DFT results

r2SCAN meta-GGA gives L21 TiMnCo₂ a colour CIELAB (L*) of 79, a colour CIELAB (a*) of 1, a colour CIELAB (b*) of -3 and a colour CIELAB (C*) of 3. r2SCAN meta-GGA predicts that LaNiRhGaSb (P4/nmm, #129) has a colour CIELAB (L*) of 75, a colour CIELAB (a*) of 2, a colour CIELAB (b*) of 7 and a colour CIELAB (C*) of 8. r2SCAN meta-GGA gives BaLa₄Al₅ (P4/mmm, #123) a colour CIELAB (L*) of 82, a colour CIELAB (a*) of 0.00, a colour CIELAB (b*) of -4 and a colour CIELAB (C*) of 4. r2SCAN meta-GGA predicts that Ca5ZnIn4 (P4/mmm) has a colour CIELAB (L*) of 81, a colour CIELAB (a*) of 4, a colour CIELAB (b*) of 0.00 and a colour CIELAB (C*) of 4. r2SCAN meta-GGA predicts that Ca₂Zn₃Ga₅ (P-4m2, #115) has a colour CIELAB (L*) of 82, a colour CIELAB (a*) of 1, a colour CIELAB (b*) of 1 and a colour CIELAB (C*) of 1. r2SCAN meta-GGA predicts that Ni₅AuZn₄ (P4/mmm, #123) has a colour CIELAB (L*) of 80, a colour CIELAB (a*) of -1, a colour CIELAB (b*) of 11 and a colour CIELAB (C*) of 11. r2SCAN meta-GGA predicts that LaMg₂Ni₉ (R-3m, #166) has a colour CIELAB (L*) of 83, a colour CIELAB (a*) of -1, a colour CIELAB (b*) of 3 and a colour CIELAB (C*) of 4. r2SCAN meta-GGA gives Hf₄GeSi (I422, #97) a colour CIELAB (L*) of 74, a colour CIELAB (a*) of 0.00, a colour CIELAB (b*) of 2 and a colour CIELAB (C*) of 2. r2SCAN meta-GGA predicts that YRhInGa4 (P4/mmm) has a colour CIELAB (L*) of 80, a colour CIELAB (a*) of -2, a colour CIELAB (b*) of 6 and a colour CIELAB (C*) of 6. r2SCAN meta-GGA predicts that Sr₂Ni₅Ge₄ (Fmmm, #69) has a colour CIELAB (L*) of 74, a colour CIELAB (a*) of -1, a colour CIELAB (b*) of 6 and a colour CIELAB (C*) of 6. r2SCAN meta-GGA gives Ti₄CuGa (Cmmm, #65) a colour CIELAB (L*) of 79, a colour CIELAB (a*) of -1, a colour CIELAB (b*) of 5 and a colour CIELAB (C*) of 5. r2SCAN meta-GGA gives TiTa2Nb2B6 (Cmmm) a colour CIELAB (L*) of 76, a colour CIELAB (a*) of 2, a colour CIELAB (b*) of 5 and a colour CIELAB (C*) of 5. r2SCAN meta-GGA gives Ti₂Pt₈Ge (Immm, #71) a colour CIELAB (L*) of 82, a colour CIELAB (a*) of -2, a colour CIELAB (b*) of -1 and a colour CIELAB (C*) of 2. r2SCAN meta-GGA predicts that BaMg₉In₃ (C2/m, #12) has a colour CIELAB (L*) of 90, a colour CIELAB (a*) of 0.00, a colour CIELAB (b*) of 0.00 and a colour CIELAB (C*) of 0.00. r2SCAN meta-GGA gives YHg₃ (P6₃/mmc, #194) a colour CIELAB (L*) of 84, a colour CIELAB (a*) of 3, a colour CIELAB (b*) of 5 and a colour CIELAB (C*) of 6. r2SCAN meta-GGA predicts that YCo₂BP (I4mm, #107) has a colour CIELAB (L*) of 75, a colour CIELAB (a*) of -5, a colour CIELAB (b*) of 11 and a colour CIELAB (C*) of 12. r2SCAN meta-GGA gives PrNi₂Sn₂ (I4/mmm, #139) a colour CIELAB (L*) of 69, a colour CIELAB (a*) of -6, a colour CIELAB (b*) of 0.00 and a colour CIELAB (C*) of 6. r2SCAN meta-GGA predicts that Sr2Au4Zn3In (P-4m2) has a colour CIELAB (L*) of 88, a colour CIELAB (a*) of 0.00, a colour CIELAB (b*) of 0.00 and a colour CIELAB (C*) of 1. r2SCAN meta-GGA gives In₄GaSn₂ (R-3m, #166) a colour CIELAB (L*) of 90, a colour CIELAB (a*) of 3, a colour CIELAB (b*) of -2 and a colour CIELAB (C*) of 3. r2SCAN meta-GGA gives HfMnRu₂ (Fm-3m, #225) a colour CIELAB (L*) of 77, a colour CIELAB (a*) of 1, a colour CIELAB (b*) of 1 and a colour CIELAB (C*) of 1. r2SCAN meta-GGA predicts that V₆NiAs (Pm-3, #200) has a colour CIELAB (L*) of 84, a colour CIELAB (a*) of 1, a colour CIELAB (b*) of 3 and a colour CIELAB (C*) of 4. r2SCAN meta-GGA gives Hf₃Mn₂In₃ (P-62m, #189) a colour CIELAB (L*) of 76, a colour CIELAB (a*) of 3, a colour CIELAB (b*) of 2 and a colour CIELAB (C*) of 3. r2SCAN meta-GGA gives Hf₂NbRh₅ (Pbam, #55) a colour CIELAB (L*) of 77, a colour CIELAB (a*) of 0.00, a colour CIELAB (b*) of 1 and a colour CIELAB (C*) of 1. r2SCAN meta-GGA predicts that Co₂RuGaC (P4/mmm, #123) has a colour CIELAB (L*) of 77, a colour CIELAB (a*) of 2, a colour CIELAB (b*) of 6 and a colour CIELAB (C*) of 6.